Relaxed structures from a DFT study of these cases:
- an O vacancy with added 2 H near the interface of SiO2 on the polar faces of GaN
- an O vacancy near the interface of SiO2 on the polar faces of GaN

They can include metastable forms and reference structures, such as a clean host or a free molecule. Learned potentials proposed many of the starting structures, and made any amorphous part.

A periodic cell (Ga79H8N75O72Si33, charge -1, net moment 1 μB), relaxed in r2SCAN:
267
Lattice="11.4786 0 0 -0.4415 11.4701 0 0.483 -0.349 25.1699" pbc="T T T"
N 2.309 8.87 0.426
N 8.467 7.223 0.509
N 4.606 11.138 0.597
N 9.392 4.202 0.693
N 6.261 4.901 0.735
N 3.232 5.754 0.71
N 0.125 6.499 0.716
N 5.421 8.037 0.68
N 1.9 0.485 0.84
N 1.021 3.49 0.844
N 10.72 9.586 0.82
N 7.733 10.379 0.836
N 10.326 1.208 0.899
N 7.212 1.946 0.888
N 4.127 2.745 0.957
Ga 4.082 9.372 1.216
Ga 8.027 5.452 1.272
Ga 1.89 7.083 1.264
Ga 10.265 7.759 1.26
Ga 7.21 8.573 1.329
Ga 1.039 10.112 1.32
Ga 6.771 0.136 1.39
Ga 3.731 0.906 1.351
Ga 8.991 2.452 1.44
Ga 2.776 4.016 1.436
Ga 11.132 4.758 1.368
Ga 5.011 6.224 1.367
Ga 0.575 1.725 1.501
Ga 5.897 3.207 1.523
Ga 9.466 10.91 1.498
N 1.915 7.069 3.237
N 10.267 7.8 3.242
N 4.109 9.339 3.207
N 6.774 0.142 3.343
N 3.696 0.911 3.321
N 11.162 4.743 3.319
N 8.08 5.514 3.254
N 5.008 6.276 3.301
N 7.211 8.559 3.275
N 1.036 10.093 3.274
N 0.6 1.699 3.415
N 8.973 2.457 3.385
N 5.893 3.21 3.431
N 2.786 3.998 3.362
N 9.436 10.868 3.414
Ga 3.236 5.795 3.943
Ga 0.138 6.545 3.906
Ga 8.525 7.28 3.943
Ga 5.433 8.07 3.92
Ga 2.366 8.838 3.928
Ga 1.93 0.399 3.97
Ga 10.308 1.19 4.035
Ga 7.216 1.921 4.022
Ga 4.107 2.698 4
Ga 1.019 3.494 4.002
Ga 9.392 4.256 3.977
Ga 6.336 5.018 3.985
Ga 10.759 9.564 3.958
Ga 7.658 10.336 3.984
Ga 4.564 11.1 3.958
N 1.92 0.401 5.913
N 4.114 2.709 5.938
N 1.024 3.48 5.926
N 9.395 4.251 5.923
N 6.334 5.02 5.925
N 3.258 5.788 5.878
N 0.151 6.546 5.867
N 8.531 7.29 5.9
N 5.455 8.068 5.878
N 2.375 8.849 5.876
N 10.77 9.581 5.906
N 7.668 10.34 5.933
N 4.574 11.107 5.907
N 10.315 1.179 5.972
N 7.215 1.933 5.953
Ga 2.789 4.015 6.54
Ga 11.174 4.756 6.531
Ga 1.935 7.061 6.506
Ga 10.295 7.812 6.544
Ga 6.779 0.144 6.577
Ga 3.681 0.907 6.558
Ga 0.62 1.688 6.584
Ga 8.98 2.457 6.58
Ga 5.893 3.233 6.563
Ga 8.082 5.522 6.607
Ga 5.014 6.295 6.574
Ga 7.211 8.561 6.579
Ga 4.14 9.327 6.568
Ga 1.047 10.099 6.584
Ga 9.444 10.847 6.579
N 1.962 7.066 8.423
N 6.794 0.149 8.518
N 3.681 0.912 8.491
N 0.641 1.69 8.528
N 8.984 2.443 8.515
N 5.896 3.24 8.503
N 2.778 4.032 8.462
N 11.169 4.747 8.46
N 5.03 6.293 8.523
N 10.289 7.82 8.492
N 7.225 8.565 8.533
N 4.162 9.323 8.509
N 1.052 10.107 8.545
N 9.471 10.843 8.533
N 8.073 5.515 8.569
Ga 0.196 6.549 9.005
Ga 10.346 1.184 9.133
Ga 7.203 1.949 9.149
Ga 4.091 2.736 9.051
Ga 1.032 3.5 9.149
Ga 4.569 11.115 9.149
Ga 1.947 0.415 9.241
Ga 9.418 4.227 9.151
Ga 6.292 5.003 9.249
Ga 3.256 5.795 9.161
Ga 8.539 7.299 9.209
Ga 5.47 8.058 9.248
Ga 2.395 8.819 9.168
Ga 10.79 9.562 9.211
Ga 7.691 10.349 9.161
N 4.035 2.776 10.929
N 0.247 6.559 10.871
N 10.373 1.18 11.054
N 7.185 1.958 11.096
N 0.991 3.531 11.09
N 9.412 4.195 11.094
N 3.276 5.802 11.076
N 2.416 8.815 11.076
N 7.745 10.367 11.107
N 4.576 11.154 11.073
N 1.979 0.424 11.243
N 8.55 7.274 11.193
N 5.519 8.053 11.209
N 6.251 4.963 11.261
N 10.814 9.516 11.258
Ga 11.173 4.864 11.59
Ga 9.516 10.882 11.65
Ga 6.791 0.155 11.691
Ga 3.795 1.035 11.69
Ga 8.983 2.4 11.702
Ga 5.758 3.121 11.716
Ga 2.773 4.044 11.75
Ga 10.384 7.623 11.672
Ga 0.623 1.751 11.843
Ga 8.056 5.446 11.766
Ga 1.944 7.044 11.765
Ga 7.264 8.61 11.874
Ga 4.154 9.363 11.877
Ga 1.166 10.048 11.872
Ga 4.945 6.311 11.952
O 10.683 5.994 13.086
O 4.892 2.023 13.185
H 2.761 3.965 13.275
H 1.721 6.899 13.268
O 6.641 -0.162 13.442
H 10.396 -0.117 13.404
H 0.573 1.81 13.386
O 8.865 1.886 13.458
O 8.207 5.27 13.56
O 7.424 8.943 13.679
O 1.3 9.719 13.664
O 4.741 6.38 13.794
Si 9.635 5.517 14.24
Si 9.575 0.82 14.393
Si 6.936 10.292 14.432
Si 4.936 2.375 14.784
O 6.041 3.583 14.872
Si 2.258 9.461 14.926
O 10.119 4.156 14.958
O 3.059 8.052 14.991
O 3.356 10.668 14.991
O 8.245 11.115 15.039
Si 3.861 6.65 15.12
O 3.49 2.871 15.312
O 2.76 5.439 15.323
O 9.629 6.747 15.303
O 10.518 1.557 15.477
O 5.386 1.135 15.72
O 0.954 3.396 15.709
O 5.882 10.088 15.658
Si 10.864 3.101 15.921
Si 2.461 3.962 15.914
O 7.345 5.779 16.034
Si 4.598 11.033 15.963
Si 6.746 4.255 16.163
O 1.39 9.539 16.284
Si 8.496 6.878 16.433
O 4.732 6.725 16.541
O 8.125 8.451 16.639
O 7.867 3.225 16.704
O 10.38 9.888 16.888
O 5.594 4.382 17.303
O 10.314 3.246 17.462
O 2.611 4.045 17.505
Si 0.387 9.592 17.51
Si 8.899 9.604 17.492
O 4.15 10.788 17.498
O 7.931 10.881 17.72
Si 5.227 5.874 17.849
O 9.082 6.424 17.874
Si 8.784 3.129 18.045
O 0.427 8.175 18.321
O 0.835 10.797 18.523
O 6.562 6.364 18.69
O 8.523 1.749 18.832
Si 2.69 4.823 18.898
O 4.026 5.748 18.924
Si 4.779 -0.178 19.019
Si 7.902 0.269 19.023
O 9.26 9.14 19.012
O 8.334 4.302 19.083
O 1.404 5.784 19.124
Si 8.1 5.912 19.06
O 6.313 0.291 19.192
O 3.88 1.155 19.25
Si 0.939 7.27 19.566
O 2.775 3.631 19.972
O 3.929 10.053 20.007
Si 1.108 -0.179 20.066
O 2.234 7.99 20.214
O 1.579 1.346 20.346
Si 3.044 2.078 20.297
Si 9.343 10.059 20.353
O 8.048 11.021 20.363
O 10.594 11.078 20.449
O 8.568 6.56 20.46
O 11.2 7.082 20.643
Si 2.795 9.334 20.925
O 1.557 10.369 21.045
Si 9.739 7.32 21.288
O 9.444 8.906 21.466
O 3.943 2.18 21.638
O 5.34 0.037 22.328
O 3.217 8.903 22.439
Si 4.83 1.484 22.782
O 9.651 6.738 22.821
O 5.728 8.972 23.394
O 6.056 2.249 23.527
O 4.924 4.476 23.5
O 11.072 4.597 23.53
O 1.104 7.666 23.517
O 9.794 2.236 23.607
O 8.371 4.41 23.62
O 2.334 5.066 23.551
O 1.129 1.198 23.718
O 6.98 6.573 23.65
O 7.8 -0.24 23.785
O 4.288 6.92 23.793
O 8.328 8.645 23.827
Si 2.287 8.709 23.775
Ga 5.61 10.715 23.776
O 9.923 10.66 23.807
O 3.703 1.066 23.939
Ga 0.764 5.91 23.929
Si 8.533 7.06 23.945
O 1.669 10.22 23.858
Si 9.802 3.775 24.041
Ga 6.611 4.01 23.959
Ga 10.867 0.9 24.101
Si 3.785 5.395 24.087
Si 5.744 7.575 24.082
Si 8.458 10.181 24.237
Si 2.324 0.297 24.254
H 7.673 1.562 25.032
H 1.512 3.09 24.99
H 11.146 9.355 24.973
H 4.683 2.419 25.112

A periodic cell (Ga79H8N75O72Si33, charge +2), relaxed in r2SCAN:
267
Lattice="11.4786 0 0 -0.4415 11.4701 0 0.483 -0.349 25.1699" pbc="T T T"
N 2.306 8.851 0.437
N 8.462 7.202 0.513
N 4.6 11.118 0.604
N 9.387 4.183 0.707
N 6.254 4.882 0.748
N 3.227 5.735 0.717
N 0.122 6.481 0.72
N 5.415 8.015 0.685
N 10.713 9.566 0.833
N 1.892 0.463 0.853
N 10.32 1.189 0.916
N 7.205 1.927 0.904
N 1.014 3.469 0.856
N 7.727 10.357 0.853
N 4.116 2.725 0.971
Ga 10.257 7.736 1.244
Ga 4.077 9.351 1.204
Ga 3.724 0.884 1.339
Ga 8.019 5.432 1.26
Ga 1.886 7.065 1.252
Ga 7.202 8.55 1.317
Ga 1.034 10.091 1.312
Ga 6.763 0.115 1.38
Ga 8.984 2.432 1.435
Ga 2.768 3.999 1.431
Ga 11.127 4.74 1.359
Ga 5.004 6.205 1.361
Ga 0.569 1.704 1.5
Ga 5.887 3.188 1.52
Ga 9.459 10.891 1.496
N 1.905 7.047 3.245
N 10.257 7.777 3.247
N 4.098 9.317 3.216
N 3.683 0.889 3.334
N 11.153 4.721 3.33
N 8.067 5.491 3.261
N 4.995 6.254 3.31
N 7.197 8.536 3.283
N 1.026 10.071 3.288
N 6.761 0.121 3.354
N 0.588 1.676 3.432
N 8.961 2.434 3.4
N 5.88 3.188 3.443
N 2.772 3.976 3.374
N 9.424 10.846 3.431
Ga 3.224 5.773 3.928
Ga 0.128 6.524 3.884
Ga 8.514 7.256 3.921
Ga 5.418 8.048 3.903
Ga 2.357 8.814 3.913
Ga 10.747 9.538 3.938
Ga 4.55 11.076 3.942
Ga 1.919 0.377 3.956
Ga 10.295 1.169 4.023
Ga 7.201 1.9 4.006
Ga 4.094 2.677 3.985
Ga 1.007 3.472 3.993
Ga 9.38 4.236 3.959
Ga 6.323 4.996 3.968
Ga 7.642 10.313 3.964
N 1.904 0.38 5.934
N 4.098 2.687 5.949
N 1.009 3.454 5.945
N 9.378 4.229 5.929
N 6.316 4.996 5.93
N 3.24 5.763 5.885
N 0.138 6.521 5.872
N 8.516 7.263 5.898
N 5.432 8.043 5.89
N 2.362 8.821 5.89
N 10.753 9.553 5.915
N 7.647 10.316 5.945
N 4.555 11.082 5.921
N 10.299 1.155 5.997
N 7.195 1.912 5.96
Ga 6.758 0.126 6.547
Ga 3.671 0.89 6.531
Ga 8.956 2.44 6.549
Ga 5.874 3.211 6.543
Ga 2.778 3.993 6.521
Ga 11.155 4.736 6.502
Ga 1.918 7.031 6.486
Ga 10.277 7.778 6.514
Ga 7.194 8.527 6.54
Ga 1.032 10.069 6.545
Ga 9.424 10.815 6.542
Ga 0.603 1.665 6.563
Ga 8.063 5.5 6.581
Ga 4.994 6.265 6.55
Ga 4.123 9.303 6.554
N 1.941 7.034 8.429
N 6.764 0.138 8.524
N 3.668 0.895 8.499
N 8.953 2.426 8.518
N 5.871 3.215 8.51
N 2.761 4.01 8.47
N 11.148 4.725 8.459
N 5.006 6.258 8.528
N 10.268 7.784 8.489
N 7.204 8.522 8.519
N 1.035 10.074 8.546
N 9.441 10.804 8.55
N 0.613 1.661 8.583
N 8.05 5.491 8.568
N 4.141 9.304 8.55
Ga 4.074 2.721 9.049
Ga 0.174 6.522 8.989
Ga 10.283 1.154 9.051
Ga 7.175 1.937 9.131
Ga 1.017 3.508 9.095
Ga 9.396 4.217 9.117
Ga 2.354 8.776 9.129
Ga 7.634 10.306 9.096
Ga 4.553 11.117 9.116
Ga 1.953 0.366 9.174
Ga 6.276 4.974 9.23
Ga 3.236 5.77 9.161
Ga 8.521 7.267 9.19
Ga 5.466 8.006 9.187
Ga 10.777 9.512 9.154
N 4.015 2.753 10.939
N 0.229 6.534 10.865
N 10.298 1.124 11.079
N 7.169 1.94 11.118
N 0.957 3.509 11.114
N 9.393 4.177 11.08
N 3.245 5.777 11.092
N 2.377 8.796 11.091
N 7.673 10.318 11.056
N 4.541 11.137 11.124
N 8.521 7.252 11.197
N 5.486 8.031 11.22
N 1.97 0.399 11.283
N 6.231 4.946 11.26
N 10.804 9.474 11.268
Ga 0.604 1.693 11.406
Ga 9.451 10.768 11.435
Ga 4.134 9.32 11.471
Ga 8.945 2.409 11.637
Ga 11.134 4.856 11.587
Ga 6.785 0.134 11.687
Ga 5.735 3.121 11.735
Ga 10.357 7.578 11.681
Ga 3.785 1.054 11.763
Ga 2.769 4.021 11.775
Ga 8.028 5.43 11.765
Ga 1.907 6.994 11.788
Ga 7.247 8.577 11.882
Ga 1.122 10.025 11.91
Ga 4.922 6.262 11.967
O 10.66 5.986 13.081
O 4.879 2.047 13.211
H 2.696 3.916 13.295
H 1.667 6.935 13.291
O 6.787 -0.034 13.454
O 8.224 5.172 13.549
H 10.912 0.28 13.596
O 9.1 2.049 13.581
O 7.389 8.974 13.661
O 1.377 9.819 13.681
O 4.799 6.387 13.789
H 9.104 2.899 14.091
Si 9.62 5.53 14.255
Si 7.035 10.36 14.423
Si 9.88 0.829 14.514
Si 4.937 2.439 14.82
O 3.147 8.116 14.841
O 6.059 3.634 14.871
O 10.077 4.122 14.944
Si 2.344 9.52 14.937
O 3.493 10.686 14.933
O 8.463 11.098 14.875
Si 3.913 6.708 15.109
O 3.485 2.946 15.315
O 2.795 5.519 15.303
O 9.638 6.758 15.293
O 5.404 1.208 15.743
O 10.573 1.676 15.674
O 0.959 3.558 15.721
O 6.019 10.228 15.675
Si 2.494 4.066 15.947
O 7.344 5.868 15.987
Si 4.673 11.094 15.983
Si 10.904 3.244 16.058
Si 6.747 4.349 16.167
O 1.517 9.567 16.304
Si 8.509 6.936 16.442
O 4.748 6.831 16.528
O 8.211 8.524 16.62
O 7.894 3.339 16.702
O 10.492 9.909 16.853
O 5.586 4.489 17.284
O 10.314 3.457 17.548
O 2.639 4.14 17.523
Si 0.481 9.602 17.524
Si 9.014 9.655 17.491
O 4.176 10.813 17.484
O 8.085 10.971 17.665
Si 5.232 5.982 17.854
O 9.083 6.45 17.868
Si 8.763 3.243 18.088
O 0.493 8.168 18.291
O 0.909 10.802 18.54
O 6.573 6.483 18.66
O 8.547 1.826 18.799
Si 2.734 4.886 18.942
O 4.039 5.857 18.924
Si 4.845 -0.17 19.023
Si 7.984 0.318 18.981
O 9.36 9.198 19.007
O 6.394 0.275 19.108
O 8.259 4.383 19.121
Si 8.087 6.001 19.078
O 1.432 5.808 19.198
O 3.972 1.174 19.277
Si 0.965 7.309 19.592
O 2.898 3.67 19.968
O 4.006 10.053 19.998
Si 1.184 -0.127 20.073
O 2.241 8.061 20.23
O 1.629 1.415 20.285
Si 3.113 2.109 20.3
O 8.129 11.088 20.323
Si 9.414 10.114 20.361
O 8.564 6.655 20.459
O 10.678 11.111 20.473
O 11.203 7.146 20.638
Si 2.854 9.382 20.941
O 1.67 10.478 21.068
Si 9.751 7.379 21.302
O 9.458 8.966 21.481
O 3.95 2.191 21.676
O 5.357 0.039 22.319
O 3.243 8.927 22.457
Si 4.835 1.473 22.804
O 9.658 6.751 22.816
O 5.73 8.956 23.402
O 4.93 4.469 23.5
O 11.067 4.583 23.542
O 1.126 7.638 23.507
O 6.051 2.231 23.577
O 9.777 2.218 23.628
O 8.373 4.417 23.641
O 2.332 5.029 23.562
O 1.127 1.186 23.736
O 6.974 6.554 23.652
O 7.798 -0.252 23.809
O 4.274 6.908 23.801
O 8.319 8.626 23.843
Si 2.294 8.693 23.772
O 9.924 10.641 23.835
Ga 5.611 10.698 23.763
Ga 0.769 5.889 23.92
Si 8.528 7.038 23.939
O 1.644 10.191 23.88
O 3.71 1.02 23.955
Si 9.799 3.76 24.047
Ga 6.612 3.998 23.958
Ga 10.862 0.885 24.102
Si 3.783 5.376 24.083
Si 5.737 7.554 24.079
Si 8.454 10.162 24.246
Si 2.317 0.271 24.257
H 7.661 1.546 25.046
H 1.506 3.065 25.001
H 11.139 9.343 24.986
H 4.684 2.401 25.125

A periodic cell (Ga79H8N75O72Si33, charge +2), relaxed in r2SCAN:
267
Lattice="11.4786 0 0 -0.4415 11.4701 0 0.483 -0.349 25.1699" pbc="T T T"
N 2.315 8.867 0.442
N 8.471 7.22 0.519
N 4.611 11.136 0.603
N 9.399 4.2 0.709
N 3.24 5.753 0.719
N 0.132 6.497 0.724
N 5.425 8.036 0.687
N 6.265 4.901 0.751
N 10.724 9.582 0.835
N 1.903 0.478 0.86
N 10.333 1.205 0.915
N 7.217 1.945 0.903
N 1.027 3.486 0.857
N 7.738 10.377 0.853
N 4.13 2.743 0.975
Ga 10.268 7.753 1.248
Ga 4.088 9.371 1.207
Ga 3.736 0.902 1.342
Ga 8.032 5.449 1.265
Ga 1.897 7.081 1.257
Ga 7.213 8.57 1.321
Ga 1.044 10.108 1.32
Ga 6.774 0.134 1.381
Ga 8.996 2.449 1.437
Ga 2.781 4.016 1.433
Ga 11.139 4.756 1.362
Ga 5.016 6.225 1.363
Ga 0.581 1.722 1.504
Ga 5.901 3.206 1.524
Ga 9.471 10.909 1.497
N 1.92 7.066 3.248
N 10.273 7.796 3.249
N 4.114 9.337 3.22
N 3.7 0.907 3.337
N 11.169 4.74 3.331
N 8.085 5.511 3.263
N 5.012 6.275 3.312
N 7.214 8.556 3.285
N 1.042 10.09 3.292
N 6.777 0.14 3.355
N 0.605 1.696 3.434
N 8.978 2.453 3.4
N 5.897 3.207 3.445
N 2.789 3.995 3.375
N 9.441 10.865 3.43
Ga 3.241 5.793 3.929
Ga 0.143 6.543 3.888
Ga 8.53 7.277 3.927
Ga 5.437 8.069 3.907
Ga 2.373 8.833 3.916
Ga 10.763 9.558 3.942
Ga 4.569 11.096 3.947
Ga 1.935 0.396 3.96
Ga 10.313 1.187 4.025
Ga 7.219 1.917 4.009
Ga 4.111 2.697 3.985
Ga 1.024 3.492 3.995
Ga 9.397 4.255 3.96
Ga 6.341 5.016 3.969
Ga 7.66 10.333 3.966
N 1.925 0.4 5.936
N 4.118 2.707 5.948
N 1.03 3.477 5.945
N 9.399 4.251 5.927
N 6.339 5.017 5.929
N 3.262 5.784 5.884
N 0.157 6.543 5.875
N 8.536 7.287 5.905
N 5.458 8.066 5.894
N 2.381 8.843 5.893
N 10.772 9.576 5.913
N 7.672 10.338 5.943
N 4.58 11.102 5.928
N 10.322 1.176 5.993
N 7.217 1.929 5.964
Ga 3.692 0.911 6.529
Ga 8.982 2.461 6.549
Ga 5.896 3.233 6.538
Ga 2.799 4.015 6.52
Ga 11.174 4.758 6.506
Ga 5.017 6.287 6.547
Ga 1.937 7.051 6.485
Ga 10.3 7.804 6.521
Ga 1.047 10.089 6.55
Ga 9.448 10.838 6.549
Ga 6.788 0.142 6.554
Ga 0.624 1.688 6.564
Ga 8.086 5.52 6.582
Ga 7.22 8.555 6.551
Ga 4.143 9.322 6.553
N 1.965 7.053 8.426
N 6.803 0.148 8.538
N 3.695 0.915 8.501
N 8.982 2.447 8.51
N 5.894 3.239 8.504
N 2.79 4.033 8.469
N 11.168 4.748 8.462
N 5.033 6.282 8.523
N 10.295 7.815 8.492
N 7.237 8.559 8.536
N 1.05 10.093 8.55
N 9.47 10.832 8.54
N 0.643 1.689 8.577
N 8.078 5.511 8.568
N 4.162 9.321 8.551
Ga 4.1 2.744 9.043
Ga 0.195 6.546 8.989
Ga 10.311 1.175 9.068
Ga 7.206 1.963 9.113
Ga 1.043 3.537 9.093
Ga 9.418 4.23 9.131
Ga 2.37 8.796 9.122
Ga 7.697 10.335 9.134
Ga 4.582 11.133 9.097
Ga 1.971 0.385 9.162
Ga 6.303 5 9.222
Ga 3.263 5.794 9.156
Ga 8.554 7.288 9.186
Ga 5.497 8.028 9.179
Ga 10.785 9.547 9.19
N 4.045 2.769 10.941
N 0.256 6.557 10.862
N 10.35 1.172 11.05
N 7.184 1.959 11.086
N 0.997 3.549 11.116
N 9.412 4.192 11.092
N 3.278 5.799 11.086
N 2.402 8.812 11.088
N 7.749 10.361 11.125
N 4.58 11.148 11.115
N 8.55 7.276 11.183
N 5.519 8.051 11.217
N 1.993 0.413 11.283
N 6.254 4.97 11.251
N 10.819 9.502 11.269
Ga 0.638 1.733 11.387
Ga 4.159 9.329 11.444
Ga 6.833 0.158 11.599
Ga 11.15 4.882 11.592
Ga 9.53 10.859 11.641
Ga 3.8 1.06 11.718
Ga 8.969 2.424 11.704
Ga 5.774 3.141 11.698
Ga 10.385 7.602 11.689
Ga 2.801 4.048 11.771
Ga 8.055 5.452 11.761
Ga 1.931 7.007 11.782
Ga 7.286 8.587 11.854
Ga 1.135 10.031 11.901
Ga 4.948 6.28 11.97
O 10.654 6.042 13.062
O 4.954 1.986 13.208
H 2.791 3.918 13.292
H 1.708 6.925 13.287
H 10.469 -0.101 13.402
O 8.811 1.798 13.424
O 6.223 11.28 13.46
O 8.194 5.291 13.55
O 7.363 8.945 13.665
O 1.347 9.76 13.674
O 4.78 6.42 13.79
H 6.207 0.551 13.902
Si 9.621 5.544 14.236
Si 9.618 0.811 14.372
Si 7.003 10.213 14.554
Si 4.934 2.437 14.807
O 6.038 3.632 14.858
O 10.135 4.155 14.872
O 3.102 8.082 14.926
Si 2.28 9.477 14.952
O 3.416 10.667 14.958
O 8.286 11.104 15.021
Si 3.897 6.676 15.127
O 3.489 2.875 15.338
O 2.808 5.455 15.298
O 9.641 6.764 15.297
O 10.609 1.592 15.358
O 5.457 1.124 15.62
O 0.975 3.446 15.641
O 5.889 10.119 15.703
Si 10.89 3.14 15.876
Si 2.47 4.005 15.934
O 7.359 5.827 16.014
Si 4.583 11.056 16.014
Si 6.757 4.31 16.16
O 1.441 9.567 16.308
Si 8.51 6.922 16.435
O 4.753 6.776 16.539
O 8.16 8.513 16.59
O 7.873 3.26 16.663
O 10.426 9.908 16.882
O 5.589 4.427 17.277
O 10.319 3.255 17.395
O 2.586 4.088 17.513
Si 0.423 9.615 17.54
Si 8.95 9.631 17.505
O 4.105 10.869 17.518
O 7.98 10.914 17.694
Si 5.235 5.914 17.859
O 9.09 6.487 17.873
Si 8.792 3.157 18.013
O 0.454 8.191 18.322
O 0.863 10.824 18.539
O 6.579 6.394 18.676
O 8.536 1.778 18.791
Si 2.692 4.856 18.923
O 4.027 5.785 18.912
Si 7.934 0.293 19.007
O 8.357 4.339 19.035
O 9.289 9.161 19.015
Si 4.795 -0.143 19.069
O 6.343 0.298 19.141
O 1.409 5.811 19.149
Si 8.117 5.948 19.062
O 3.917 1.192 19.312
Si 0.95 7.3 19.591
O 2.806 3.661 19.981
O 3.963 10.062 20.013
Si 1.132 -0.147 20.088
O 2.245 8.027 20.227
O 1.583 1.387 20.348
Si 3.051 2.113 20.343
O 8.074 11.053 20.345
Si 9.362 10.078 20.368
O 8.581 6.575 20.463
O 10.621 11.082 20.465
O 11.204 7.124 20.652
Si 2.819 9.36 20.945
O 1.604 10.422 21.061
Si 9.743 7.34 21.304
O 9.425 8.923 21.476
O 3.917 2.214 21.699
O 5.355 0.066 22.314
O 3.233 8.927 22.458
Si 4.83 1.496 22.81
O 9.658 6.744 22.829
O 5.733 8.976 23.399
O 4.94 4.491 23.5
O 11.08 4.592 23.544
O 1.122 7.656 23.52
O 9.787 2.231 23.63
O 6.05 2.252 23.574
O 8.381 4.425 23.643
O 2.342 5.05 23.564
O 1.139 1.2 23.738
O 6.979 6.571 23.657
O 7.805 -0.238 23.804
O 4.282 6.929 23.806
O 8.328 8.641 23.848
Si 2.295 8.705 23.784
Ga 5.616 10.72 23.757
O 9.93 10.656 23.828
Ga 0.776 5.902 23.926
Si 8.534 7.053 23.949
O 1.655 10.207 23.884
O 3.72 1.031 23.969
Si 9.808 3.773 24.049
Ga 6.619 4.018 23.962
Ga 10.873 0.899 24.104
Si 3.792 5.396 24.087
Si 5.745 7.576 24.081
Si 8.462 10.178 24.247
Si 2.326 0.285 24.267
H 7.675 1.565 25.046
H 1.518 3.082 25.003
H 11.152 9.357 24.988
H 4.7 2.419 25.129
